Crystal  System  Method  Distance between the central Si and the leaving Si [Å]  new Si–O bond length [Å]  ∠(new bond, bond to LG) [deg]
third intermediate in the aqueous oxidation of the Si-Si bond of SiF3-SiF3 (a cluster model of silicon) by H2O2  3 further explicit waters, etchant at 1 mol/L, multistep oxidation; at this point: adduct  B3LYP-D4/C-PCM  2.339  1.673  123